DFT-LDA run on GaIn3Se3S (Pm, monoclinic), 2D sheet, number of layers: 2 (remark: doubtful) finished: ionization potential = 5.83 eV
PBE+D3(BJ) run on MoWS3Se (Pm, monoclinic), 2D sheet, layer number N = 1 (remark: doubtful) finished: ionization potential = 5.84 eV
PBEsol+D3(BJ) run on zinc-blende AlN (110), 6.2 Å thick finished: ionization potential = 5.81 eV [experimental value: AlN (P63mc): ionisation energy = 9.5 eV (air-exposed epitaxial film, unchanged after sputter and anneal, synchrotron ARUPS)]
DFT (PBE) run on GaAlN2 (P3m1), (11-20) surface, 7.9 Å film finished: ionization potential = 5.68 eV
PBE0@PBE run on GeSiO4 (001) (P21/c, monoclinic), 4.7 Å thick finished: ionization potential = 9.98 eV
DFT-LDA run on CuI (P4/nmm), sheet, 3 layers finished: ionization potential = 4.79 eV [experimental value: CuI (F-43m): ionisation energy = 5.2 eV]
DFT (PBE) run on wurtzite HgS (10-10), 7.4 Å thick finished: ionization potential = 5.58 eV [experimental value: HgS (phase not stated): ionisation energy = 5.9 eV (photoelectric threshold)]
RPBE run on Sc2O3 (0001) (P-3m1, trigonal), 16.7 Å thick finished: ionization potential = 6.57 eV
PBEsol+SOC run on AlGa3P2As2 (010) (Cm, monoclinic), 9.9 Å thick finished: ionization potential = 5.22 eV
PBE+D3 run on wurtzite ZnS (11-20) (P63mc, hexagonal), 7.7 Å thick finished: ionization potential = 6.28 eV [experimental value: ZnS (phase not stated): ionisation energy = 7.6 eV]
r2SCAN+rVV10 run on HgPSe3 (C2/c, monoclinic), 2D sheet, number of layers: 2 finished: ionization potential = 6.04 eV
vdW-DF2 run on InScN2, film with its surfaces parallel to the (110) planes, approximately 9 Å thick, {100} in cubic notation finished: ionization potential = 3.97 eV